silicon, substitutional Ir dopant (Ir_Si), charge 0, spin 1/2, about C3v symmetry, nucleus: Ir with 4 Si at 2.31 to 2.34 Å, part of the defect and with the most spin
functional: PBEsol on HSE06 geometries
remark: transition-metal guests' couplings missed their lab check; the orbital term is left out, and may be large; the isotropic part lacks core polarization
axial ¹⁹³Ir hyperfine coupling b (A∥ = a + 2b): 17.5 MHz